Computed values

## (101)-oriented alpha-cristobalite SiO2 with 4.9 Q3 Si-OH surface sites per nm², band of the Hf-O stretch of O bonded to Hf and Si (mixed with the Si-O stretch of O bonded to Hf and Si; one mode per cell) at the reacting site after the step Hf-O-H* + SiMe3(NMe2) → Hf-O-SiMe3* + HNMe2 (earlier: HfCl4 binds at O-H and loses Cl as HCl, then H2O replaces the grafted group's Cl with OH, releasing HCl (three times)), 1.6 nm² surface cell
r2SCAN+rVV10 results
remark: such values missed their lab check in r2SCAN+rVV10; the product may have lower forms
harmonic wavenumber: 491 cm-1
ω_harm (D in place of H): 460 cm-1